[DFT (LDA)] Co₂RuSn [Fm3̄m]: average volume per atom = 13.0 Å³ per atom
[SevenNet-l3i5 (machine-learned potential)] Mn₃FeNi₂ [P4/mmm], +3% isotropic strain within the (110) plane: average volume per atom = 11.9 Å³ per atom
[MS-B86bl] SrLaAgS₃ [C2/m]: formation energy from the elements = -1.63 eV/atom
[DFT-r2SCAN] BeSiP₂ [Pna2₁]: hole eff. mass (directional harmonic avg.) = 0.389 m_0
[DFT (LDA)] Cd2Mg5Se7 [R3m]: conduction-band effective mass = 0.13 m_0
[DFT-HSE06] HfNbSi₄C₆ [Cm]: computed band gap = 0.00 eV
[DFT-HSE06] MgPb₄TeS₃Se [Cm]: crystallographic density D_x = 7.067 g/cm3, nearest-neighbor distance averaged over all atoms = 2.831 Å, unit-cell edge length a = 14.11 Å, length of lattice vector b = 4.203 Å, c = 10.52 Å, angle between the a and c axes of the conventional cell = 119.4 deg
[DFT-HSE06] Pb₂Sn₂CdTe₅ [P3m1] (remark: doubtful): conduction-band effective mass = 0.19 m_0
[DFT-r2SCAN] Mn₂AlPb [I4mm], same cell size and shape as Mn₂AlGe: min. optical phonon freq. at Γ (imag. as negative) = 82.84 1/cm
[DFT (LDA)] Ge₅Si₃ [Amm2]: average volume per atom = 20.9 Å³ per atom
[optPBE-vdW] RbSnInCl₆ [P312]: conduction-band effective mass = 1.05 m_0
[DFT-HSE06] Rh2Ni2MgIn3 [Fmmm]: computed band gap = 0.00 eV
[LAK] ZrCu₂Si₂ [I4/mmm]: electronic density of states near the Fermi level (within about 0.2 eV) = 0.235 states/eV per atom
[MACE-MPA-0 (machine-learned potential)] Cu₂CdGeSeTe₃ [Cm], -0.75% isotropic strain within the (001) plane (remark: without LO-TO splitting): maximum zone-center phonon frequency (no LO-TO splitting) = 211 1/cm
[PBEsol+D3(BJ)] LiHgBr₃ [C2/m], -1% isotropic strain within the (001) plane: strain energy per atom = 0.481 meV/atom, mean biaxial stress (tension positive) = -0.305 GPa
[MACE-MPA-0 (machine-learned potential)] PdNi₂Ga [P4/mmm]: VRH shear modulus G = 70.04 GPa, isotropic Young's modulus in the Voigt–Reuss–Hill (VRH) scheme = 183.9 GPa, elastic modulus C11 = 215.9 GPa, elastic modulus C12 = 144.8 GPa, elastic modulus C13 = 129.3 GPa, elastic modulus C33 = 233.7 GPa